| Crystal | Space group | Method | Calculated band gap [eV] |
|---|---|---|---|
| WO₅P | Pna2₁ | HSE06 | 0.80 |